r2SCAN+rVV10 run on ZnMnIn4Se8 in P-4 finished: distance to the next valence band of its spin = 0.01 eV
r2SCAN shifted to the HSE06 gap run on Na3NiCr2S6 in C2/m finished: refractive index at long wavelengths = 2.93, electronic permittivity = 8.59, refractive index at 589 nm = 3.03, birefringence at long wavelengths = 0.521, birefringence at 589 nm = 0.870, onset of direct absorption at 1 per μm = 0.90 eV